PW91 predicts that trigonal TiSSe [P3m1] has a mean density of states in a window of roughly ±0.2 eV centred on E_F of 0.248 states/eV per atom and an average Fermi velocity of 3.641 10⁵ m/s. MACE-MPA-0 (machine-learned potential) gives orthorhombic ordered Hf0.25Zr0.25Ti0.5S2 [Pmm2] an E_f of -1.27 eV/atom.